{"formula": "gas-phase reaction Ru(dmap)3 → Ru(dmap)2 + dmap", "case": "dmap: 1-dimethylamino-2-propoxo", "xc": "PBE0-D3(BJ)", "Ru-O bond distance to the departing ligand in the reactant complex [Å]": 2.022, "Ru-N bond distance to the departing ligand in the reactant complex [Å]": 2.300, "Σ(Wiberg-Mayer bond orders) to the leaving ligand": 0.79, "QTAIM charge of the leaving ligand in the reactant [e]": -0.55, "vertical electronic dissociation energy (unrelaxed fragments) [kJ/mol]": 478}